With SevenNet-l3i5 (machine-learned potential), we obtain for Ag<sub>2</sub>HfO<sub>6</sub>Te in R3, No. 146 an elastic constant C<sub>11</sub> of 160.9 GPa, an elastic constant C<sub>12</sub> of 98.68 GPa, an elastic constant C<sub>13</sub> of 43.57 GPa, an elastic constant C<sub>33</sub> of 77.69 GPa and an elastic constant C<sub>44</sub> of -11.10 GPa.